Calculated properties

Mg2SeS [P-4m2]
functional: HSEsol
formation energy per atom: -1.48 eV per atom